Computed values

Crystal & Space group & Theory & Average electron effective mass [m₀] \\
\hline
Na3AgU2Te6 & C2/m & r²SCAN+rVV10 & 2.70 \\
monoclinic Al$_2$Cu$_2$SeS$_3$ & C2 & r2SCAN & 0.28 \\
triclinic C$_{22}$H$_{42}$N$_4$NiO$_6$ & P-1 & r²SCAN+rVV10 & 17.00 \\
RbMgH3 & R-3m & r2SCAN & 0.42 \\
trigonal CsFeS$_2$O$_8$ & P-3m1 & r²SCAN+U & 3.70 \\
α-BBO (BBO) & - & r2SCAN & 0.61 \\
monoclinic Sn$_2$PtPdZr$_2$ & Pm & r2SCAN & 0.75 \\
monoclinic InBi$_2$S$_4$F & C2/m & r2SCAN & 0.88 \\
trigonal CdSrSbH & P3m1 & r2SCAN & 0.27 \\
trigonal Ca$_2$SrSe$_3$ & P-3m1 & r²SCAN+rVV10 & 0.40 \\
orthorhombic PbNaBr$_2$Cl & Cmcm & r²SCAN+rVV10 & 0.60 \\
Li2USn3Se6 & C2/m & r²SCAN+rVV10 & 7.70 \\
orthorhombic Cs$_2$HBO$_2$ & Cmc2$_1$ & r2SCAN & 1.50 \\
hexagonal V$_2$Rb$_3$Cl$_9$ & P6$_3$/mmc & r²SCAN+U+rVV10 & 2.20 \\
rhombohedral Dy$_6$TeO$_{12}$ & R-3 & r2SCAN & 0.83 \\
InVO4 & I41/amd & r2SCAN & 3.50 \\
NaMgMoF6 & P-31c & r²SCAN+U & 2.10 \\
C21H21ClO3Sn & R3 & r²SCAN+rVV10 & 1.30 \\
vacancy-ordered double perovskite potassium hexachlorotitanate & - & r²SCAN+rVV10 & 3.00 \\
monoclinic iridium(III) iodide & C2/m & r²SCAN+rVV10 & 1.70 \\
Mg2Te3O8 & C2/c & r2SCAN & 2.20 \\
LiPN2 & P43212 & r2SCAN & 0.67 \\
zinc-blende magnesium telluride & - & r²SCAN+rVV10 & 0.29 \\
orthorhombic BeNa$_2$S$_2$ & Ibam & r2SCAN & 0.34 \\